Calculated properties

Within r2SCAN ΔSCF, the nearest metal to an H on metal at an O vacancy holding one H (charge -1; with two electrons trapped on metals) in amorphous oxide of In and Zn in the atomic ratio 2:1 (remark: not checked against measurements; a learned potential made the glass; most sites may ionize in a larger cell; some sites aren't minima in HSE06; some sites include a lasting rearrangement of the glass; most sites are probably less stable than at charge +1) is found to have a 1σ width of the In 3d core-level shift (CLS) distribution for the 12 sites where that species is In of 0.20 eV and a 1σ width of the Zn 2p core-level shift (CLS) distribution for the 8 sites where that species is Zn of 0.12 eV.